| compound | space group | case | theory | result |
|---|---|---|---|---|
| InGaY4N6 | Cm | - | DFT (PBEsol) | atomic volume 15.6 Å³/atom |
| HfZrB$_2$ | Amm2, No. 38 | - | optB86b-vdW | mean density of states in a window of roughly ±0.4 eV centred on E$_F$ 0.604 states/eV per atom |
| ScInSb$_2$S$_6$ | R3m, No. 160 | ε$_{biax}$ = +1.5% in the (0001) plane | rVV10 | E(ε) − E(0) 3.832 meV/atom; average in-plane stress (tensile positive) 1.688 GPa |
| Sr2Cu | Pnnm | on the lattice of Sr2Au | hybrid DFT (HSE06) | lowest zone-centre optic mode frequency (negative when imaginary) 32.19 cm^-1 |
| Zr$_2$NbN$_3$ | Immm, No. 71 | - | vdW-DF-C09 | atomic volume 11.5 Å³/atom |
| ScCuTe$_2$ | P$\bar{4}$2$_1$m, No. 113 | - | optB88-vdW | calculated E$_g$ 0.37 eV |
| Y$_2$PTe | C2/m, No. 12 | - | DFT (PBEsol) | mean density of states in a window of roughly ±0.4 eV centred on E$_F$ 0.347 states/eV per atom |
| AlB2-type vanadium diboride | - | - | HISS | mean density of states in a window of roughly ±0.4 eV centred on E$_F$ 0.274 states/eV per atom |